Formula & Space group & Method & Remark & Alloy formation enthalpy from the P63/mmc parent compounds NbN and TaN [meV per atom] \\
\hline
TaNb7N8 & P-6m2 & optB88-vdW & doubtful: it includes the strain energy of another functional's geometry & -2.030 \\